With r²SCAN+rVV10, we obtain for sodium copper sulfide (NaCu5S3) [P6322] a bulk modulus of 59 GPa.
Calculations on manganese iron antimonide (Mn2Fe3Sb4) [P42/m] with PBEsol yield a bulk modulus of 79 GPa.